DFT results

Compound  System  Functional  Remark  Result
bare Mo(110) slab  N atom (bonded to H, and to 3 Mo of the surface) of intact adsorbed NH, coverage = 0.89/nm2  r²SCAN ΔSCF on r²SCAN+rVV10 geometries  -  core-level N 1s binding energy (from the Fermi level, calibrated to one measured line) 397.25 eV
clean Ge(100)-p(2×2) surface with asymmetric dimers  N atom (bonded to 2 C and Zr) of intact adsorbed ZrCp(NMe2)3, coverage = 0.78/nm2  r²SCAN ΔSCF on r²SCAN+rVV10 geometries  its lab check passed, but had no case like this; less sure, as electrons probably drifted into a level that the hole pulls down  core-level N 1s binding energy (from the vacuum level of the adsorbate-free surface, calibrated to one measured line) 404.05 eV
(101) surface of α-cristobalite SiO$_{2}$ with a single-silanol density of 4.9 nm⁻²  N atom (in a molecule with no bond to the surface; bonded to 2 H and N; accepting an H bond from O) of intact adsorbed tBuNHNH2, coverage = 0.61/nm2  r²SCAN ΔSCF on r²SCAN+rVV10 geometries  its lab check passed, but had no case like this  core-level N 1s binding energy (from the vacuum level of the adsorbate-free surface, calibrated to one measured line) 406.18 eV
bare InP(110)  N atom (bonded to P and 3 In of the surface) of reacted NF3 (split into N (on In and P), 2 × F (on P) and F (on In)), coverage 0.68 per nm²  PBEsol ΔSCF on r²SCAN+rVV10 geometries  its lab check passed, but had no case like this; other products may be lower  core-level N 1s binding energy (from the vacuum level of the adsorbate-free surface, calibrated to one measured line) 402.21 eV
bare wurtzite ZnO(10$\bar{1}$0) surface  N atom (in C6H18N3Sn; bonded to 2 C and Sn) of the adsorbed product of the step Sn(NMe2)4 → Sn(NMe2)3* + NMe2*, coverage = 0.75/nm2  r²SCAN ΔSCF on r²SCAN+rVV10 geometries  its lab check passed, but had no case like this; the product may have lower forms  core-level N 1s binding energy (from the vacuum level of the adsorbate-free surface, calibrated to one measured line) 403.40 eV
hydroxylated bixbyite In2O3(111), with 3.4 bridging OH per nm²  N atom (in C12H33HfN4; bonded to 2 C and Hf; N-C 1.47 Å, N-Hf 2.11 Å) of reacted Hf(NEtMe)4 (turned into C12H33HfN4 (with H from the slab, on O)), coverage 0.56 per nm²  r²SCAN ΔSCF on r²SCAN+rVV10 geometries  its lab check passed, but had no case like this; other products may be lower  core-level N 1s binding energy (from the vacuum level of the adsorbate-free surface, calibrated to one measured line) 402.57 eV
clean (10$\bar{1}$0) surface of β-Si$_{3}$N$_{4}$  surface N atom (bonded to 3 Si; 2.0 Å below the adsorbate-free surface's top heavy atom; N-Si 1.74 to 1.76 Å) beside intact adsorbed Hf(NMe2)4, coverage = 0.76/nm2  r²SCAN ΔSCF on r²SCAN+rVV10 geometries  its lab check passed, but had no case like this; at best metastable, as a reacted form is lower; a bond of the surface opens  core-level N 1s binding energy (from the vacuum level of the adsorbate-free surface, calibrated to one measured line) 403.00 eV; core-level N 1s binding-energy shift (relative to the substrate's own line) -0.51 eV; initial-state part of the N 1s shift (relative to the substrate's own line) -0.36 eV; final-state (screening) part of the N 1s shift (relative to the substrate's own line) -0.15 eV
bare Cu(111) slab  N atom (bonded to 3 C and Al) of intact adsorbed AlH3(NEtMe2), coverage = 1.14/nm2  PBEsol ΔSCF on r²SCAN+rVV10 geometries  its lab check passed, but had no case like this; at best metastable, as a reacted form is lower; the hole is probably overscreened in this small cell  core-level N 1s binding energy (from the Fermi level, calibrated to one measured line) 401.27 eV
fully NH-covered TiN(111), with NH on the N sites that continue the bulk lattice  surface N atom (bonded to 3 Ti, and to Ta of the adsorbate; 0.2 Å above the adsorbate-free surface's top heavy atom) beside the adsorbed product of the step N-H* + Ta(NMe2)5 → N-Ta(NMe2)4* + HNMe2, coverage = 1.08/nm2  PBEsol ΔSCF on r²SCAN+rVV10 geometries  its lab check passed, but had no case like this; an idealized termination; the product may have lower forms  core-level N 1s binding energy (from the Fermi level, calibrated to one measured line) 396.64 eV; core-level N 1s binding-energy shift (relative to the substrate's own line) -0.79 eV
clean AlN(10$\bar{1}$0)  surface N atom (bonded to 3 Al, and to Sn of the adsorbate; 0.1 Å above the adsorbate-free surface's top heavy atom) beside reacted Sn(NMe2)4 (split into C4H12N2Sn (on Al and N), C2H6N (on Al and N) and C2H6N (on Al)), coverage = 0.59/nm2  HSE06 ΔSCF on r²SCAN+rVV10 geometries  its lab check passed, but had no case like this; other products may be lower  core-level N 1s binding energy (from the vacuum level of the adsorbate-free surface, calibrated to one measured line) 400.78 eV; core-level N 1s binding-energy shift (relative to the substrate's own line) -0.34 eV
hydroxylated anatase TiO2(001), with 4.7 terminal OH per nm²  N atom (bonded to N and C) of intact adsorbed benzotriazole, coverage 0.78 per nm²  r²SCAN ΔSCF on r²SCAN+rVV10 geometries  its lab check passed, but had no case like this; the real surface's full reconstruction is left out  core-level N 1s binding energy (from the vacuum level of the adsorbate-free surface, calibrated to one measured line) 405.30 eV
clean monoclinic HfO$_{2}$(001) slab  N atom (bonded to 2 C and Si) of intact adsorbed SiMe2(NMe2)2, coverage = 0.95/nm2  r²SCAN ΔSCF on r²SCAN+rVV10 geometries  its lab check passed, but had no case like this; the surface is metastable, as it has a lower form; a bond of the surface opens  core-level N 1s binding energy (from the vacuum level of the adsorbate-free surface, calibrated to one measured line) 404.11 eV
clean (010) surface of β-Ga$_{2}$O$_{3}$  N atom (bonded to 2 C and Hf) of intact adsorbed Hf(NMe2)4, coverage = 0.73/nm2  HSE06 ΔSCF on r²SCAN+rVV10 geometries  its lab check passed, but had no case like this; the surface is metastable, as it has a lower form; partly dissociated, with a bond stretched by over 18%; a bond of the surface opens  core-level N 1s binding energy (from the vacuum level of the adsorbate-free surface, calibrated to one measured line) 403.65 eV
p(2×2)-O/Ir(111) (0.25 ML, fcc hollow)  N atom (bonded to 3 C and Al) of intact adsorbed AlH3(NMe3), coverage = 0.98/nm2  RPBE ΔSCF on r²SCAN+rVV10 geometries  its lab check passed, but had no case like this; at best metastable, as a reacted form is lower  core-level N 1s binding energy (from the Fermi level, calibrated to one measured line) 399.45 eV
hydroxylated α-Al2O3(0001), with 15.3 bridging OH per nm²  N atom (in a molecule with no bond to the surface; bonded to C and N; accepting 2 H bonds from O) of intact adsorbed 1,2,4-triazole, coverage 0.73 per nm²  r²SCAN ΔSCF on r²SCAN+rVV10 geometries  -  core-level N 1s binding energy (from the vacuum level of the adsorbate-free surface, calibrated to one measured line) 404.41 eV
bare Ti(0001)  N atom (in H3N2; bonded to 2 H and N, and to Ti of the surface) of the adsorbed product of the step N2H4 → NHNH2* + H* (N2H4 dissociates at a bond to H), coverage 0.84 per nm²  PBEsol ΔSCF on r²SCAN+rVV10 geometries  its lab check passed, but had no case like this; the product may have lower forms  core-level N 1s binding energy (from the Fermi level, calibrated to one measured line) 400.50 eV
TiN(001)/amorphous SiO$_{2}$/TiN(001) with an excess of 1.7 O atoms nm⁻²  N atom (bonded to 6 Ti at 2.06 to 2.19 Å; 2.0 Å from the defect's centre; 4.2 Å into the electrode from the electrode's other outer plane) at interstitial H (3.2 Å into the electrode from the electrode's outer plane) in a stack  r²SCAN ΔSCF  atoms' shifts narrowly missed their lab check; one small model of the interface  core-level N 1s binding energy (from the Fermi level, calibrated to one measured line) 397.02 eV; core-level N 1s binding-energy shift (relative to the mean line inside the electrode without the defect) -0.21 eV
bare NiSi(010), in the setting Pnma, whose b is the shortest axis  N atom (bonded to 2 C and Ta; N-C 1.45 Å, N-Ta 1.94 Å; one of 2 alike) of intact adsorbed Ta(NMe2)5, coverage 0.44 per nm²  PBEsol ΔSCF on r²SCAN+rVV10 geometries  its lab check passed, but had no case like this; the thin slab distorts; the surface is metastable, as it has a lower form; at best metastable, as a reacted form is lower; a charge-transfer final state, so the main line may lie higher  core-level N 1s binding energy (from the Fermi level, calibrated to one measured line) 399.41 eV
hydroxylated rutile SnO2(110), with 4.7 terminal OH and 4.7 bridging OH per nm²  N atom (in C4H12N2Sn; bonded to 2 C and Sn) of the adsorbed product of the step O-H* + O-Sn(NMe2)3* → (O)2Sn(NMe2)2* + HNMe2 (earlier: Sn(NMe2)4 binds at O-H and loses NMe2 as HNMe2), coverage 0.78 per nm²  HSE06 ΔSCF on r²SCAN+rVV10 geometries  its lab check passed, but had no case like this; the product may have lower forms  core-level N 1s binding energy (from the vacuum level of the adsorbate-free surface, calibrated to one measured line) 403.76 eV
adsorbate-free (111) surface of CoSi$_{2}$ with Si/Co/Si as its top three atomic layers  N atom (bonded to N and C, and to Si of the surface) of intact adsorbed benzotriazole, coverage = 0.91/nm2  RPBE ΔSCF on r²SCAN+rVV10 geometries  its lab check passed, but had no case like this  core-level N 1s binding energy (from the Fermi level, calibrated to one measured line) 399.95 eV
amorphous Ta$_{2}$O$_{5}$ surface at a coverage of 4.7 OH per nm²  N atom (in C6H16HfN2; bonded to 2 C and Hf; one of 2 alike) of the adsorbed product of the step O-H* + O-Hf(NEtMe)3* → (O)2Hf(NEtMe)2* + HNEtMe (earlier: Hf(NEtMe)4 binds at O-H and loses NEtMe as HNEtMe), coverage = 0.79/nm2  PBEsol ΔSCF on r²SCAN+rVV10 geometries  its lab check passed, but had no case like this; one small patch, and a learned potential made the glass; the surface is metastable, as it has a lower form; the product may have lower forms  core-level N 1s binding energy (from the vacuum level of the adsorbate-free surface, calibrated to one measured line) 402.58 eV
clean C54-TiSi$_{2}$(001) slab  N atom (bonded to C and W, and to Ti of the surface) of intact adsorbed W(NtBu)2(NMe2)2, coverage = 0.64/nm2  r²SCAN ΔSCF on r²SCAN+rVV10 geometries  its lab check passed, but had no case like this; the thin slab distorts; the surface is metastable, as it has a lower form; partly dissociated, with a bond stretched by over 18%; a bond of the surface opens  core-level N 1s binding energy (from the Fermi level, calibrated to one measured line) 396.35 eV
Ru(0001), with a full layer of H in fcc hollows  N atom (in a molecule with no bond to the surface; bonded to 2 C and Si) of intact adsorbed trimethyl(pyrrolidino)silane, coverage 0.99 per nm²  r²SCAN ΔSCF on r²SCAN+rVV10 geometries  its lab check passed, but had no case like this; the hole is probably overscreened in this small cell  core-level N 1s binding energy (from the Fermi level, calibrated to one measured line) 397.53 eV
bare W(110) slab  N atom (bonded to 2 C and Hf, and to W of the surface; one of 3 alike) of intact adsorbed Hf(NEtMe)4, coverage = 0.67/nm2  r²SCAN ΔSCF on r²SCAN+rVV10 geometries  its lab check passed, but had no case like this  core-level N 1s binding energy (from the Fermi level, calibrated to one measured line) 398.63 eV
(001)-oriented monoclinic ZrO$_{2}$ after surface hydroxylation (7.5 × 10¹⁴ OH/cm² in bridging sites)  N atom (in C12H29N3Ta; bonded to C and Ta) of the adsorbed product of the step O-H* + Ta(NtBu)(NEt2)3 → O-Ta(NtBu)(NEt2)2* + HNEt2, coverage = 0.93/nm2  HSE06 ΔSCF on r²SCAN+rVV10 geometries  its lab check passed, but had no case like this; the product may have lower forms  core-level N 1s binding energy (from the vacuum level of the adsorbate-free surface, calibrated to one measured line) 401.35 eV
clean GaAs(110)  N atom (bonded to 2 C and Sn, and to Ga of the surface) of intact adsorbed Sn(NMe2)4, coverage = 0.74/nm2  PBEsol ΔSCF on r²SCAN+rVV10 geometries  its lab check passed, but had no case like this; partly dissociated, with a bond stretched by over 18%  core-level N 1s binding energy (from the vacuum level of the adsorbate-free surface, calibrated to one measured line) 403.83 eV
Si(100)-(2×1) with the dangling bond of every dimer atom saturated by one F  N atom (bonded to 2 C and Sn; one of 3 alike) of intact adsorbed Sn(NMe2)4, coverage = 0.85/nm2  PBEsol ΔSCF on r²SCAN+rVV10 geometries  its lab check passed, but had no case like this; at best metastable, as a reacted form is lower  core-level N 1s binding energy (from the vacuum level of the adsorbate-free surface, calibrated to one measured line) 404.55 eV
bare cubic TaN(100), distorted  N atom (bonded to 3 H, and to Ta of the surface) of intact adsorbed NH3, coverage 0.65 per nm²  r²SCAN ΔSCF on r²SCAN+rVV10 geometries  its lab check passed, but had no case like this; the thin slab distorts; the surface is metastable, as it has a lower form; the slab is probably too thin, so it may be 0.4 eV off  core-level N 1s binding energy (from the Fermi level, calibrated to one measured line) 401.12 eV; core-level N 1s binding-energy shift (relative to the substrate's own line) 2.70 eV; initial-state part of the N 1s shift (relative to the substrate's own line) 0.75 eV; final-state (screening) part of the N 1s shift (relative to the substrate's own line) 1.95 eV
clean GaN(10$\bar{1}$0)  surface N atom (bonded to H and 3 Ga; level with the adsorbate-free surface's top heavy atom) beside reacted H2O2 (split into HO2 (on Ga) and H (on N)), coverage = 1.01/nm2  PBEsol ΔSCF on r²SCAN+rVV10 geometries  its lab check passed, but had no case like this; other products may be lower  core-level N 1s binding energy (from the vacuum level of the adsorbate-free surface, calibrated to one measured line) 402.91 eV; core-level N 1s binding-energy shift (relative to the substrate's own line) 0.83 eV
bare Al(111) slab  N atom (bonded to 2 C and Si, and to Al of the surface) of intact adsorbed SiMe2(NMe2)2, coverage = 0.91/nm2  PBEsol ΔSCF on r²SCAN+rVV10 geometries  its lab check passed, but had no case like this; the hole is probably overscreened in this small cell  core-level N 1s binding energy (from the Fermi level, calibrated to one measured line) 400.12 eV
clean In$_{0.5}$Ga$_{0.5}$As(110)  N atom (bonded to 2 C and Si, and to In of the surface) of intact adsorbed SiMe2(NMe2)2, coverage = 0.69/nm2  PBEsol ΔSCF on r²SCAN+rVV10 geometries  its lab check passed, but had no case like this; the alloy is an ordered stand-in  core-level N 1s binding energy (from the vacuum level of the adsorbate-free surface, calibrated to one measured line) 404.08 eV